{"compound": "cubic strontium chloride", "system": "relaxed from the fluorite structure", "method": "GGA-PBEsol", "volumetric mass density [g/cc]": 3.196, "mean NN distance [Å]": 2.991, "a-axis length [Å]": 6.907, "d_min(Sr–any atom) [Å]": 2.991, "measured": "density 3.052 g/cm³ (cubic, 298 K), a = 6.99 Å (CaF2 type)"}
{"compound": "rhombohedral Ba2LaSbO6", "space_group": "R-3", "method": "r²SCAN", "polycrystalline shear modulus in the Voigt-Reuss-Hill approximation [GPa]": 24.65, "Hill Young's modulus EH [GPa]": 69.48, "C11 [GPa]": 176.1, "C12 [GPa]": 127.3, "C13 [GPa]": 92.11}